First-principles data

Q: What does r2SCAN give for monoclinic AgHfVO5 (space group C2/c, No. 15) (remark: doubtful: it relaxed to a cell whose proportions differ from the given one's by over 8%; without LO-TO splitting)?
A: The highest Γ-point phonon frequency is 926 cm^-1.

Q: What does r2SCAN give for Pb2Cd2S3Se (space group R-3m) (+1.2% shear strain between [1-100] and [0001]) (remark: without LO-TO splitting)?
A: The highest Γ-point phonon frequency is 251 cm^-1.

Task: estimate the PET-OMat-S (machine-learned potential) result for BaMgZn2Ga2 (space group P-3m1) (remark: without LO-TO splitting).
Answer: highest Γ-point phonon frequency 195 cm^-1

Task: estimate the N12 result for tetragonal MgHg4STe4 (space group I-4m2, No. 119) (+0.75% equibiaxial strain in (001)) (remark: without LO-TO splitting).
Answer: highest Γ-point phonon frequency 262 cm^-1

Task: estimate the r2SCAN result for tetragonal AgGaI4 (space group I-4, No. 82) (remark: without LO-TO splitting).
Answer: highest Γ-point phonon frequency 213 cm^-1

Q: What does HSE06 give for CdScS2 (space group R-3m) (on the lattice of MgScS2) (remark: without LO-TO splitting)?
A: The highest Γ-point phonon frequency is 333 cm^-1.

Task: estimate the LDA+SOC result for cubic Sn3TaC (space group Pm-3m, No. 221) (remark: without LO-TO splitting).
Answer: highest Γ-point phonon frequency 402 cm^-1

Task: estimate the r2SCAN result for orthorhombic KNa2H3 (space group Immm, No. 71) (remark: without LO-TO splitting).
Answer: highest Γ-point phonon frequency 958 cm^-1

Q: What does SevenNet-l3i5 (machine-learned potential) give for cubic HfTaNbAu (space group F-43m, No. 216) (remark: without LO-TO splitting)?
A: The highest Γ-point phonon frequency is 160 cm^-1.

Task: estimate the HSEsol result for Tl3BiTe4 (space group I4/mmm) (remark: without LO-TO splitting).
Answer: highest Γ-point phonon frequency 104 cm^-1

Q: What does r2SCAN give for VRh (space group P4/mmm) (remark: without LO-TO splitting)?
A: The highest Γ-point phonon frequency is 256 cm^-1.

Q: What does r2SCAN give for Rh2ZnAl (space group Fm-3m) (+1% uniaxial strain along [001]) (remark: without LO-TO splitting)?
A: The highest Γ-point phonon frequency is 303 cm^-1.